Task: estimate the HSE result for Th2N2S (11-20) in P-3m1, no. 164 (slab thickness = 15.9 Å).
Answer: calculated band gap 2.3 eV

Q: What does GGA-PBEsol give for RuCuAl4 in P4/mmm, no. 123?
A: The E_form is -0.2 eV/atom.

Q: What does HLE17 give for NaRaIrH6 in F-43m (remark: doubtful)?
A: The hole effective mass (harmonic mean over directions) is 7.875 m_0.

Task: estimate the mBEEF result for a Sn-for-Pd substitution in PdCuGaO4 in Imma, no. 74 (1-in-4 replacement) (remark: doubtful: it includes the strain energy of another functional's geometry).
Answer: substitution energy -2.7 eV

Q: What does DFT-LDA give for Y3AuAl3Si2 (10-10) in P-62m, no. 189 (slab thickness = 12.0 Å)?
A: The calculated band gap is 0.0 eV.

Q: What does mBEEF give for a Ba-for-Rb substitution in Rb2SeF4Br2 in I4/mmm, no. 139 (1-in-8 replacement) (remark: doubtful)?
A: The total magnetic moment per cell is 0.333 μ_B and the maximum spin magnetic moment on a single atom is 0.050 μ_B.

Q: What does MACE-MPA-0 (machine-learned potential) give for ScTiCo4Ga6 in Amm2?
A: The K_0 is 105 GPa.

Task: estimate the SevenNet-l3i5 (machine-learned potential) result for a Ti-for-Nb substitution in NbCoAl in I4mm, no. 107 (1-in-9 replacement).
Answer: substitution energy -0.6 eV

Q: What does SevenNet-l3i5 (machine-learned potential) give for Fe4PdNi5 in Pmmm, no. 47?
A: The volume is 12 Å^3/atom.

Task: estimate the r²SCAN result for KInSbH in R3m, no. 160 (remark: doubtful).
Answer: hole effective mass (harmonic mean over directions) 0.214 m_0

Q: What does SCAN+rVV10 give for a neutral Al-on-Ag antisite (site 1 of 2) in AgAl in P21/m (32-atom cell)?
A: The density of states within about 0.4 eV of the Fermi energy is 0.238 states/eV per atom.

Q: What does GGA-PBEsol give for Sn2Se3 (10-11) in R-3c, no. 167 (slab thickness = 8.7 Å)?
A: The surface energy σ is 0.3 J/m2.

Q: What does HSE give for Sc2Co3Al (10-10) in P63/mmc, no. 194 (slab thickness = 8.7 Å) (remark: doubtful)?
A: The work function is 3.3 eV.

Task: estimate the GGA-PBEsol result for a film with its surfaces parallel to the (11-20) planes of TiAuAl (approx. thickness 11 Å, In instead of the outermost Al).
Answer: density of states within about 0.2 eV of the Fermi energy 1.038 states/eV per atom

Q: What does r²SCAN give for CoCu3 (010) in C2/m, no. 12 (slab thickness = 3.7 Å)?
A: The density of states within about 0.2 eV of the Fermi energy is 0.482 states/eV per atom, the spin polarization near the Fermi level is -29.42 % and the maximum spin magnetic moment on a single atom is 2.023 μ_B.

Q: What does WC give for Ni3Ti-type ZrPd3 (0001) (slab thickness = 11.5 Å)?
A: The density of states within about 0.2 eV of the Fermi energy is 0.211 states/eV per atom.